rhombohedral InAl₆P₄As₃ (R3m), neutral point defect In_Al (site 3 of 6), 42 atoms per supercell, pure elements as reference | DFT-LDA (remark: doubtful: it includes the strain energy of another functional's geometry) | energy of formation: 0.54 eV
monoclinic Ba₂UCu₂Se₅ (C2/m), point defect I_Se (site 3 of 3), 1 in every 15 substituted | r²SCAN | M_tot per cell: 7 μB | maximum atom-resolved spin moment: 2.391 μB
tetragonal Sr₂CuGe₂O₇(100) (P-42₁m), 4.1 Å slab | r²SCAN+D3(BJ) | electron affinity χ: 3.72 eV
MgZrAl, (10-10) slab, around 14 Å in thickness, indices relative to the ordered structure's axes, outermost Al exchanged for Ga | r²SCAN | work function φ: 3.84 eV
hexagonal MgCdZnS₃(10-10) (P6₃mc), 6.9 Å slab | HSE03 | electron affinity χ: 3.82 eV
rhombohedral In₄Al₂P₃As₃ (R3), neutral point defect v_As (site 1 of 3), 24 atoms per supercell, pure elements as reference | PET-MAD-S 1.6 (machine-learned potential) | energy of formation: 1.90 eV
tetragonal AgIn₄(001) (I4/m), 4.9 Å slab | r²SCAN+SOC | surface formation energy: 0.42 J/m^2
tetragonal Ni₄AuAl₃ (P4/mmm), neutral point defect v_Ni, 32 atoms per supercell, pure elements as reference | HSE (remark: doubtful: it includes the strain energy of another functional's geometry) | energy of formation: 1.00 eV
Co4AgSe8 (F-43m) | GGA-PBEsol | ν_H: 0.397 | polycrystalline longitudinal sound velocity: 3.647 km/s | isotropic aggregate V_S: 1.508 km/s | Debye temperature Θ_D from the average sound velocity: 190.3 K
orthorhombic Be₂Cu₄Sn₂PS₇ (Imm2), closely spaced impurity pair | r²SCAN | d_min(P–P): 3.153 Å
orthorhombic NaSi₃Ge₃ (Cmc2₁) | HSE | formation energy from the elements: 0.07 eV atom⁻¹
tetragonal NbW₈ (I4/mmm) | vdW-DF-cx | DOS within ~0.4 eV of E_F: 0.428 states/eV per atom
monoclinic Sb₃AsSe₆ (P2₁/m), nanosheet, 2 monolayers | HISS | calculated bandgap: 1.04 eV
Ti8C3N2 (C2/m), (110) surface, 10.2 Å film | DFT-LDA (remark: doubtful: it includes the strain energy of another functional's geometry) | surface formation energy: 2.79 J/m^2
tetragonal MoRh₃Al₂ (P4/mmm) | OFR2 | DOS within ~0.2 eV of E_F: 0.386 states/eV per atom
cubic Pd₃In (Pm-3m), point defect Cr_In, 1 in every 8 substituted | v2-sregTM | DOS within ~0.4 eV of E_F: 0.762 states/eV per atom | spin polarization P close to the Fermi level: 10.12 % | maximum atom-resolved spin moment: 2.861 μB
tetragonal La₄RhPd(101) (P4/mcc), 4.7 Å slab | GGA-PBEsol | surface formation energy: 0.81 J/m^2
trigonal InSnCrF₆ (P3) | r²SCAN+rVV10 (remark: doubtful) | lowest optical phonon frequency at Γ (imaginary shown as negative): 33.09 cm⁻¹
Ni3Si (I4/mmm), (100) surface, 8.7 Å film | r²SCAN | work function φ: 4.77 eV
orthorhombic WInO₄(010) (Cmmm), 14.1 Å slab | BEEF-vdW | work function φ: 4.74 eV
Ti6BSb2 (P-62m) | r²SCAN | DOS within ~0.4 eV of E_F: 0.575 states/eV per atom
orthorhombic Ti₃GeO₈ (Cmmm), neutral point defect v_Ti (site 2 of 2), 24-atom supercell | HISS | calculated largest gap near E_F: 1.897 eV | calculated gap between the highest occupied and lowest unoccupied levels: 0.524 eV | M_tot per cell: 4 μB | maximum atom-resolved spin moment: 0.887 μB
cubic LiNbIrAl (F-43m), neutral point defect v_Li, 32 atoms per supercell, pure elements as reference | GGA-PBEsol (remark: doubtful) | energy of formation: 0.89 eV
tetragonal Hf₂Nb₂Zn(110) (I4/mmm), 9.4 Å slab | vdW-DF2 | DOS within ~0.2 eV of E_F: 1.009 states/eV per atom
tetragonal Nb₃Ni₂ (I4/mmm) | HSE | DOS within ~0.2 eV of E_F: 0.654 states/eV per atom
orthorhombic Nb₄Ir₃Rh (Pmmm), neutral point defect v_Ir (next to 2 Ir, 8 Nb and 2 Rh), 32 atoms per supercell, pure elements as reference | PET-OMAD-S (machine-learned potential) | energy of formation: 3.15 eV
trigonal Ba₂Ag₆In (P-3m1) | r²SCAN | DOS within ~0.4 eV of E_F: 0.404 states/eV per atom | stiffness matrix element C11: 58.67 GPa | stiffness matrix element C12: 38.49 GPa | stiffness matrix element C13: 47.25 GPa | stiffness matrix element C44: 23.34 GPa
trigonal CaZrTeO₆ (P312), point defect S_O, 1 in every 18 substituted | vdW-DF2 (remark: doubtful: it includes the strain energy of another functional's geometry) | substitution energy: 3.06 eV
rhombohedral NiSnO₃(10-11) (R-3), 8.6 Å slab | SOGGA | ionization energy: 5.94 eV
hexagonal RuCo₅Cu₂ (P-6m2) | DFT-LDA | DOS within ~0.4 eV of E_F: 1.124 states/eV per atom | spin polarization P close to the Fermi level: -28.91 % | maximum atom-resolved spin moment: 1.543 μB
D03 Fe₃Si, point defect As_Fe (next to 4 Fe and 4 Si), 1 in every 24 substituted | PBEsol+DMFT | highest long-lived on-site d-electron moment in the paramagnetic (PM) phase: 2.363 μB | largest instantaneous d-electron local moment: 2.622 μB
tetragonal BaAlGeF (P4/nmm), neutral point defect Baᵢ, 32-atom supercell | optB88-vdW | calculated gap between the highest occupied and lowest unoccupied levels: 0.000 eV